r2SCAN+SOC gives LiRh3 (Imm2) (remark: not checked against measurements) a product ρλ of resistivity and mean free path (constant mean free path, along a) of 4.68 ×10⁻¹⁶ Ω m², a product ρλ of resistivity and mean free path (constant mean free path, along b) of 10.3 ×10⁻¹⁶ Ω m², a product ρλ of resistivity and mean free path (constant mean free path, along c) of 7.09 ×10⁻¹⁶ Ω m² and a product ρλ of resistivity and mean free path (constant mean free path, averaged over directions) of 6.64 ×10⁻¹⁶ Ω m².
RPBE gives C14 Os2Y (P63/mmc) (remark: not checked against measurements; the phonons aren't converged; the lattice has imaginary phonons at 295 K in one or more functionals) a product ρλ of resistivity and mean free path (constant mean free path, along a) of 13.5 ×10⁻¹⁶ Ω m², a product ρλ of resistivity and mean free path (constant mean free path, along c) of 6.99 ×10⁻¹⁶ Ω m² and a product ρλ of resistivity and mean free path (constant mean free path, averaged over directions) of 10.3 ×10⁻¹⁶ Ω m².
TASK predicts that Cu2Lu (Imma) (remark: not checked against measurements) has a product ρλ of resistivity and mean free path (constant mean free path, along a) of 7.90 ×10⁻¹⁶ Ω m², a product ρλ of resistivity and mean free path (constant mean free path, along b) of 13.9 ×10⁻¹⁶ Ω m², a product ρλ of resistivity and mean free path (constant mean free path, along c) of 14.3 ×10⁻¹⁶ Ω m² and a product ρλ of resistivity and mean free path (constant mean free path, averaged over directions) of 11.2 ×10⁻¹⁶ Ω m².
DFT (r2SCAN) predicts that CoSi2Y (Cmcm) (remark: not checked against measurements) has a product ρλ of resistivity and mean free path (constant mean free path, along a) of 11.2 ×10⁻¹⁶ Ω m², a product ρλ of resistivity and mean free path (constant mean free path, along b) of 32.8 ×10⁻¹⁶ Ω m², a product ρλ of resistivity and mean free path (constant mean free path, along c) of 8.61 ×10⁻¹⁶ Ω m² and a product ρλ of resistivity and mean free path (constant mean free path, averaged over directions) of 12.7 ×10⁻¹⁶ Ω m².
r2SCAN+SOC predicts that HfOsP (P-62m) (remark: not checked against measurements; the lattice has imaginary phonons at 295 K in one or more functionals) has a product ρλ of resistivity and mean free path (constant mean free path, along a) of 35.5 ×10⁻¹⁶ Ω m², a product ρλ of resistivity and mean free path (constant mean free path, along c) of 9.74 ×10⁻¹⁶ Ω m² and a product ρλ of resistivity and mean free path (constant mean free path, averaged over directions) of 18.9 ×10⁻¹⁶ Ω m².
hybrid DFT (HSE06) gives Li2Sn5 (P4/mbm) (r2SCAN structure) a product ρλ of resistivity and mean free path (constant mean free path, along a) of 10.4 ×10⁻¹⁶ Ω m², a product ρλ of resistivity and mean free path (constant mean free path, along c) of 9.95 ×10⁻¹⁶ Ω m² and a product ρλ of resistivity and mean free path (constant mean free path, from the conductivity's mean over directions) of 10.2 ×10⁻¹⁶ Ω m².